Calculated properties

## gaseous Ti(O)H2, name: dihydridooxotitanium
ωB97M-V//ωB97X-D3(BJ) results
adiabatic electron affinity: 1.80 eV

## hafnium zirconate (HfZrO₄) [Pc, No. 7], pair made of hafnium-site lanthanum and a vacant oxygen site (LaHf–VO), ordered phase of the alloy, minimum-energy defect configuration at each q
r2SCAN meta-GGA results
remark: not checked against measurements
lowest principal value of the elastic dipole (positive if it expands the crystal) (charge -1, Fermi level at the valence band top): 9.8 eV
middle principal value of the elastic dipole (positive if it expands the crystal) (charge -1, Fermi level at the valence band top): 14.9 eV
highest principal value of the elastic dipole (positive if it expands the crystal) (charge -1, Fermi level at the valence band top): 17.5 eV

## gas-phase dissociation InCl(OtBu) → InCl + OtBu
CCSD(T)//ωB97X-D3(BJ) results
remark: not checked against measurements
bond dissociation energy at 0 K: 1.21 eV

## monoclinic gallia, pair made of gallium-site hafnium and gallium-site lithium (HfGa–LiGa), charge +1, spin 1, on the Ga site with 4 O at a mean 1.84 Å and the Ga site with 6 O at a mean 2.00 Å, about C1 symmetry, nucleus: O with 3 Ga at 1.86 to 2.00 Å, 4.95 Å from the atom with the most spin
HSE06 hybrid DFT results
principal ¹⁷O hyperfine value (smallest in size): -4.51 MHz
principal ¹⁷O hyperfine value (middle in size): -4.56 MHz
principal ¹⁷O hyperfine value (largest in size): -36.0 MHz
core-polarization part of the isotropic ¹⁷O hyperfine coupling: 8.84 MHz

## sapphire (aluminium oxide), pair made of oxygen-site nitrogen and a copper interstitial defect (N(O)–Cuᵢ), charge +1, spin 1/2, about C1 symmetry, nucleus: Cu with 1 N at 1.90 Å, 5 O at 1.96 to 2.05 Å and 2 Al at 2.22 to 2.25 Å, part of the defect and with the most spin
HSE06 hybrid DFT results
net spin on the atom (in its Voronoi cell): 0.626 electrons
net s spin on the atom (in its PAW sphere): 0.011 electrons
net d spin on the atom (in its PAW sphere): 0.618 electrons

## single C atom on a freestanding 1H-MoS₂ monolayer with one S vacancy in the top surface
RPBE-D3(0) on r2SCAN+rVV10 geometries results
remark: barely checked against measurements; a lower site may be missing
binding energy (at its deepest site, against the free atom, positive if bound): 6.62 eV

## amorphous GaZnO_x (Ga/Zn = 1/1), O atom (bonded to 2 Ga and 2 Zn; 3.64 Å from the defect) at interstitial H (charge -1; as H on metal; nearest metals Zn at 1.6 Å, Zn at 1.8 Å, Ga at 2.9 Å, Zn at 3.2 Å and Zn at 3.3 Å)
HSE06 on r2SCAN geometries results
remark: such values missed their lab check; a learned potential made the glass; usually not the lowest form at this charge; the sign means little, as η is near 1
quadrupole coupling C_Q of ¹⁷O: -2.64 MHz

## reaction Ir(EtCp)(chd)* → Ir(EtCp)* + chd* on Ir(111) precovered with 5.0 O per nm², 1.61 nm² cell, chd: 1,3-cyclohexadiene
harmonic transition-state theory on rev-vdW-DF2 results
remark: this method missed its lab check on clean surfaces' barriers; an adsorbed state may be short-lived; the path may rise further; only an estimate, as no saddle converged; may be too fast, as any rise to the separated fragments isn't counted
log10 of the forward rate constant in s⁻¹ (200 °C): 11.5
log10 of the forward rate constant in s⁻¹ (300 °C): 11.5
log10 of the forward rate constant in s⁻¹ (400 °C): 11.5

## hydrogen interstitial (H_i) in amorphous In-Sb oxide with In:Sb = 5:1, site-averaged
HSE06 + transition-state theory with r2SCAN prefactors results
remark: a learned potential made the glass; not checked against measurements; in r2SCAN it would probably ionise first at some sites
log10 of the lowest-barrier hop's rate per second (charge -1, H moves among the metals, at 100 °C): 5.8
log10 of the lowest-barrier hop's rate per second (charge -1, H moves among the metals, at 250 °C): 7.8
log10 of the lowest-barrier hop's rate per second (charge -1, H moves among the metals, at 400 °C): 9.0

## product complex for the gas-phase ligand-exchange reaction HfH(CH₃O)₃ + SiH₄ → HfH₂(CH₃O)₂ + SiH₃OCH₃, 2S+1 = 1
ωB97X-D3(BJ) results
entropy at 298 K and 1 bar relative to the separated reactants: -142.7 J/(mol K)
Hf-Si distance (additional bond between the two reactants): 3.20 Å
Hf-Si Mayer bond order (additional bond between the two reactants): 0.16
total Hirshfeld charge on the first reactant's atoms: 0.09 e

## interface-adjacent O vacancy for o-HfO₂(100) on a-Al₂O₃, interface 1, 5.9 Å deep in orthorhombic HfO₂, Hf coordination 3
HSE06 hybrid DFT results
remark: one site in one model; this method missed its lab check; includes rebonding
mass-weighted displacement ΔQ between the charge states (0/-2): 9.0 amu^½ Å

## wurtzite AlN [P63mc], Pt on Al's site, charge -1, spin 1, about Cs symmetry, nucleus: N with 3 Al at 1.84 to 1.85 Å and 1 Pt at 2.17 Å, 2.17 Å from the atom with the most spin
r2SCAN on HSE06 geometries results
quadrupole coupling eQVzz/h of ¹⁴N: 2.34 MHz
net spin on the atom (in its Voronoi cell): 0.187 electrons